Calculated properties

formula  system  method  remark  result
bare rutile SnO2(110)  ordered monolayer of the thiol C11H25NS (R-SH → RS* + H*, R = 11-aminoundecyl, H* on a surface anion)  optB88-vdW on rev-vdW-DF2 geometries  this kind of calculation missed its lab check; sensitive to the slab's thickness  packing density with the lowest energy per molecule (out of 2.33, 3.11 and 4.66) 2.33 molecules/nm²
hydroxylated wurtzite ZnO(0001), with 5.6 bridging OH per nm²  ordered monolayer of the aminosilane C22H49NSi (O-H* + R-SiMe2(NMe2) → O-SiMe2R* + HNMe2, R = octadecyl)  r²SCAN+rVV10 on rev-vdW-DF2 geometries  this kind of calculation missed its lab check; the polar slab has an unscreened field  packing density with the lowest energy per molecule (out of 2.22 and 2.77) 2.77 molecules/nm²
bare RuAl(110)  ordered monolayer of the phosphonic acid C18H39O3P (R-PO(OH)2 → RPO3H* + ½ H2, R = octadecyl)  rev-vdW-DF2  this kind of calculation missed its lab check; r2SCAN+rVV10's magnetism here may be an artefact  packing density with the lowest energy per molecule (out of 3.19 and 3.99) 3.19 molecules/nm²
bare ZrN(100)  ordered monolayer of the thiol C8H18S (R-SH → RS* + ½ H2, R = octyl)  optB88-vdW on rev-vdW-DF2 geometries  this kind of calculation missed its lab check  packing density with the lowest energy per molecule (out of 3.18, 3.82 and 4.77) 3.82 molecules/nm²